DFT results

When H₄InKS₄ (I-4) is calculated with r²SCAN+rVV10, the density ρ is 2.32 g/cm^3, the signed distance to the hull of all other phases (positive above) is 3 meV/atom and the energy of cohesion is 3.09 eV per atom.
We ran r2SCAN on Sc2CuAs (Pmmn) and found that its density ρ is 4.88 g/cm^3, its energy of cohesion is 4.57 eV per atom and its DOS at EF is 0.721 per eV per atom.
We ran r2SCAN on Ag₄Au₁₁Ni (I4/mmm) and found that its density ρ is 16.20 g/cm^3, its signed distance to the hull of all other phases (positive above) is 38 meV/atom, its energy of cohesion is 3.38 eV per atom and its DOS at EF is 0.27 per eV per atom.
When MnNiAl2 (Fm-3m) (no spin) is calculated with r2SCAN, the density ρ is 5.90 g/cm^3, the energy of cohesion is 4.08 eV per atom and the DOS at EF is 0.531 per eV per atom.
We ran r2SCAN on Ag₅CuO₈V₂ (P1) and found that its density ρ is 6.19 g/cm^3, its signed distance to the hull of all other phases (positive above) is 21 meV/atom and its energy of cohesion is 4.43 eV per atom.
When CuF₂GaLa₄P₂ (P6₃/mmc) is calculated with r2SCAN, the density ρ is 5.72 g/cm^3, the signed distance to the hull of all other phases (positive above) is 16 meV/atom, the energy of cohesion is 5.18 eV per atom and the DOS at EF is 0.62 per eV per atom.
We ran r²SCAN+rVV10 on Cl₂DyLaO₂ (P4/nmm) and found that its density ρ is 6.26 g/cm^3 and its signed distance to the hull of all other phases (positive above) is 19 meV/atom.
When AlAsGe₂ (P222₁) is calculated with r²SCAN+rVV10, the density ρ is 4.45 g/cm^3, the signed distance to the hull of all other phases (positive above) is 176 meV/atom, the energy of cohesion is 3.86 eV per atom and the DOS at EF is 0.01 per eV per atom.
We ran r2SCAN on SrFeO4 (Pnma) and found that its density ρ is 4.20 g/cm^3 and its energy of cohesion is 4.82 eV per atom.
When Hf2Ta4Rh7Sb7 (P1) is calculated with r2SCAN, the density ρ is 10.68 g/cm^3, the signed distance to the hull of all other phases (positive above) is 6 meV/atom and the energy of cohesion is 5.72 eV per atom.
We ran r²SCAN+rVV10 on tetragonal O₃SnTi and found that its density ρ is 5.52 g/cm^3, its signed distance to the hull of all other phases (positive above) is 90 meV/atom and its energy of cohesion is 5.91 eV per atom.
When S₃W (Amm2) is calculated with r²SCAN+rVV10, the density ρ is 4.07 g/cm^3, the signed distance to the hull of all other phases (positive above) is 434 meV/atom and the energy of cohesion is 4.66 eV per atom.
When Ga₁₈N₁₉Zr₃₆ (P-6m2) is calculated with r2SCAN, the density ρ is 6.85 g/cm^3, the energy of cohesion is 6.01 eV per atom and the DOS at EF is 0.317 per eV per atom.
We ran HSE06 on Bi₁₂Ga₁₁O₄₈Zn (Cmmm) and found that its density ρ is 8.11 g/cm^3 and its signed distance to the hull of all other phases (positive above) is 152 meV/atom.
When AsCdRb (P6₃/mmc) is calculated with r2SCAN, the density ρ is 4.67 g/cm^3, the signed distance to the hull of all other phases (positive above) is 13 meV/atom and the energy of cohesion is 2.09 eV per atom.
We ran r2SCAN on B₂Os₂Y (P4/nmm) and found that its density ρ is 12.13 g/cm^3, its signed distance to the hull of all other phases (positive above) is 309 meV/atom, its energy of cohesion is 6.78 eV per atom and its DOS at EF is 0.47 per eV per atom.
We ran r2SCAN on O₁₃Pb₄Ru₄ (F-43m) and found that its density ρ is 8.78 g/cm^3, its signed distance to the hull of all other phases (positive above) is -40 meV/atom, its energy of cohesion is 4.76 eV per atom and its DOS at EF is 0.27 per eV per atom.
When Ag₂O₄Zn (Fddd) is calculated with r2SCAN, the density ρ is 6.20 g/cm^3, the signed distance to the hull of all other phases (positive above) is 157 meV/atom and the energy of cohesion is 3.06 eV per atom.
When Ge₂O₁₀Pb₃ (C2/m) is calculated with r2SCAN, the density ρ is 8.55 g/cm^3, the signed distance to the hull of all other phases (positive above) is 15 meV/atom and the energy of cohesion is 4.28 eV per atom.
When B₈BiPbZr₅ (P3m1) is calculated with r²SCAN+rVV10, the density ρ is 7.72 g/cm^3, the energy of cohesion is 6.61 eV per atom and the DOS at EF is 0.252 per eV per atom.
We ran PBEsol on C₆Co₂₁Nb₂ (Fm-3m) and found that its density ρ is 9.19 g/cm^3, its signed distance to the hull of all other phases (positive above) is 13 meV/atom and its DOS at EF is 0.55 per eV per atom.
When N₅TaTi₄ (I4/m) is calculated with r2SCAN, the density ρ is 7.55 g/cm^3, the signed distance to the hull of all other phases (positive above) is 46 meV/atom, the energy of cohesion is 6.84 eV per atom and the DOS at EF is 0.40 per eV per atom.
When Bi₁₂Ga₁₁MnO₄₈ (Cmmm) is calculated with HSE06, the density ρ is 8.10 g/cm^3 and the signed distance to the hull of all other phases (positive above) is 130 meV/atom.
When Ag₄AsCd₂In₇Li₆S₁₆Se₄ (I-4) is calculated with r²SCAN+rVV10, the density ρ is 4.23 g/cm^3, the signed distance to the hull of all other phases (positive above) is 53 meV/atom and the energy of cohesion is 3.45 eV per atom.
We ran r²SCAN+rVV10 on BaBi₂Mg₂ (I4/mmm) and found that its density ρ is 6.26 g/cm^3, its signed distance to the hull of all other phases (positive above) is 21 meV/atom and its energy of cohesion is 2.96 eV per atom. When BaBi2Mg2 (Al2CaSi2 type, P-3m1) is measured, the density is 5.95 g/cm³ (X-ray density).
We ran r²SCAN+rVV10 on AsSn₂Te (P2/m) and found that its density ρ is 6.37 g/cm^3, its signed distance to the hull of all other phases (positive above) is 64 meV/atom, its energy of cohesion is 3.25 eV per atom and its DOS at EF is 0.34 per eV per atom.
When CoNi₂OsPt₃Rh₂ (I4mm) is calculated with r2SCAN, the density ρ is 15.93 g/cm^3, the signed distance to the hull of all other phases (positive above) is 23 meV/atom, the energy of cohesion is 5.64 eV per atom and the DOS at EF is 0.94 per eV per atom.
We ran r2SCAN on Mo₃Nb₂O₁₄ (Pmn2₁) and found that its density ρ is 4.31 g/cm^3, its signed distance to the hull of all other phases (positive above) is 17 meV/atom and its energy of cohesion is 6.02 eV per atom.
We ran r²SCAN+rVV10 on Cu2ReCl6 (P21/c) and found that its density ρ is 4.55 g/cm^3 and its energy of cohesion is 3.47 eV per atom.
When NaSr2Zr5Zn14 (R3m) is calculated with r²SCAN+rVV10, the density ρ is 5.87 g/cm^3, the signed distance to the hull of all other phases (positive above) is 35 meV/atom, the energy of cohesion is 2.96 eV per atom and the DOS at EF is 0.44 per eV per atom.
We ran r2SCAN on NaLiF2 (P4/mmm) and found that its density ρ is 2.72 g/cm^3, its signed distance to the hull of all other phases (positive above) is 81 meV/atom and its energy of cohesion is 4.08 eV per atom.
We ran r²SCAN+U+rVV10 on CuGeO₃ (C2/m) and found that its density ρ is 4.96 g/cm^3 and its signed distance to the hull of all other phases (positive above) is 67 meV/atom. In the lab, CuGeO3 (Pmma) shows a density of 5.11 g/cm³.